DFT results

Within DD-PBE0 on HSE06 geometries, a carbon–yttrium defect pair (C_O–Y_Al) in corundum (Al₂O₃) (charge 0, spin 1, about C1 symmetry, nucleus: Y with 5 O at 2.06 to 2.33 Å and 1 C at 2.35 Å, part of the defect, 2.35 Å from the atom with the most spin) is found to have a net unpaired spin inside the atomic Voronoi polyhedron of 0.070 electrons. Al on Hf's site next to La on Hf's site in monoclinic HfO2 (P21/c) (charge -1, spin 1/2, about C1 symmetry, nucleus: Hf with 7 O at 2.02 to 2.30 Å, 3.59 Å from the atom with the most spin) was studied in r2SCAN on HSE06 geometries (remark: this charge is never the stable one), where its net unpaired spin inside the atomic Voronoi polyhedron equals -0.002 electrons. A magnesium–sulfur defect pair (Mg_Si–S_C) in 4H-SiC (No. 186) (4H polytype, charge +1, spin 1/2, on the quasi-cubic site of C and the quasi-cubic site of Si, about C1 symmetry, nucleus: Si with 4 C at 1.87 to 1.91 Å, 1.87 Å from the atom with the most spin) was studied in r2SCAN on HSE06 geometries, where its net unpaired spin inside the atomic Voronoi polyhedron equals 0.002 electrons. N on C's site next to Sn on C's site in C (Fd-3m) (charge 0, spin 1/2, about Cs symmetry, nucleus: Sn with 1 N at 1.85 Å and 3 C at 1.88 to 1.92 Å, part of the defect, 2.61 Å from the atom with the most spin) was studied in r2SCAN on HSE06 geometries, where its net unpaired spin inside the atomic Voronoi polyhedron equals 0.004 electrons. Yttrium replacing zirconium in HfZrO₄ (No. 7) (polar orthorhombic phase, Hf and Zr in alternate (001) planes, charge +1, spin 1, about C1 symmetry, nucleus: O with 2 Zr at 2.07 to 2.15 Å and 1 Hf at 2.16 Å, 2.58 Å from the atom with the most spin) was studied in r2SCAN on HSE06 geometries (remark: a lower, rearranged state exists), where its net unpaired spin inside the atomic Voronoi polyhedron equals 0.122 electrons. Within r2SCAN on HSE06 geometries, aluminum replacing silicon in zircon (ZrSiO₄) (charge +1, spin 1, about C2 symmetry, nucleus: Si with 4 O at 1.62 to 1.63 Å, 3.28 Å from the atom with the most spin, mean of 2 alike) (remark: a lower, rearranged state exists) is found to have a net unpaired spin inside the atomic Voronoi polyhedron of -0.002 electrons. Within PBEsol on HSE06 geometries, an yttrium–zinc defect pair (Y_Al–Zn_Al) in AlN (charge +1, spin 1, about C1 symmetry, nucleus: Y with 5 N at 2.14 to 2.86 Å, part of the defect, 2.18 Å from the atom with the most spin) is found to have a net unpaired spin inside the atomic Voronoi polyhedron of 0.040 electrons. A hafnium–copper defect pair (Hf_Si–Cuᵢ) in α-quartz SiO₂ (charge +2, spin 1/2, about C1 symmetry, nucleus: Cu with 4 O at 1.89 to 2.24 Å, part of the defect and with the most spin) was studied in r2SCAN on HSE06 geometries, where its net unpaired spin inside the atomic Voronoi polyhedron equals 0.693 electrons. Within DFT-HSE06, C on N's site next to Si on N's site in beta-Si3N4 (P63/m) (charge +1, spin 1/2, on the N site with 3 Si at a mean 1.73 Å and the N site with 3 Si at a mean 1.73 Å, about C1 symmetry, nucleus: Si with 3 N at 1.71 to 1.72 Å and 1 Si at 2.21 Å, 2.21 Å from the atom with the most spin) (remark: this charge is never the stable one) is found to have a net unpaired spin inside the atomic Voronoi polyhedron of 0.031 electrons, a Ns↑ − Ns↓ in the atom's PAW sphere of 0.002 electrons, a spin-up minus spin-down p occupation in the atom's PAW sphere of 0.011 electrons and a Nd↑ − Nd↓ in the atom's PAW sphere of 0.005 electrons. Within DFT-HSE06, a scandium–hydrogen defect pair (Sc_Mg–Hᵢ) in MgO (charge +1, spin 1/2, about C3v symmetry, nucleus: Sc with 1 H at 1.93 Å and 6 O at 2.11 to 2.13 Å, part of the defect, 1.93 Å from the atom with the most spin) (remark: this charge is never the stable one) is found to have a net unpaired spin inside the atomic Voronoi polyhedron of 0.044 electrons, a spin-up minus spin-down p occupation in the atom's PAW sphere of 0.004 electrons and a Nd↑ − Nd↓ in the atom's PAW sphere of 0.063 electrons. Within DD-PBE0 on HSE06 geometries, a manganese substitutional in Ge (at the measured lattice, charge -1, spin 2, about Cs symmetry, nucleus: Ge with 4 Ge at 2.43 to 2.46 Å, 4.01 Å from the atom with the most spin, mean of 2 alike) is found to have a net unpaired spin inside the atomic Voronoi polyhedron of 0.014 electrons. A silicon–vacancy defect pair (Si_In–V_P) in InP (charge +1, spin 1/2, about Cs symmetry, nucleus: P with 1 Si at 2.28 Å and 3 In at 2.61 to 2.62 Å, 2.28 Å from the atom with the most spin, mean of 3 alike) was studied in r2SCAN on HSE06 geometries, where its net unpaired spin inside the atomic Voronoi polyhedron equals 0.056 electrons.